DFT results

With PBEsol, we obtain for Pb$_3$Se$_6$Sn$_2$ (C2) (remark: without LO-TO splitting) a top zone-centre optical mode of 159 cm^-1.
Calculations on IrSrZn$_2$ (R3m) (-4.5% biaxial (0001) strain at constant perpendicular cell length) with HSE06 (remark: without LO-TO splitting) yield a top zone-centre optical mode of 278 cm^-1.